| Compound | Space group | Case | Method | Result |
|---|---|---|---|---|
| BaCaAg2P2 | P-3m1 | at 300 K | DFT-r2SCAN | κ_ph ∥ a 3.0 W/m·K; κ_L along b 3.0 W/m·K; c-axis phonon thermal conductivity k_ph 1.9 W/m·K |
| AgAlSiSe4 | I-4 | at 300 K | r²SCAN+rVV10 | phonon thermal conductivity (κ_ph) 2.2 W/m·K; isotopically pure lattice thermal conductivity 2.2 W/m·K; phonon thermal conductivity for a grain size of 100 nm 1.3 W/m·K; thermal diffusivity due to phonons 1.4 mm²/s; C_V 1.56 MJ/(m³ K); heat-capacity-weighted anharmonic linewidth (% of frequency) 2.0 |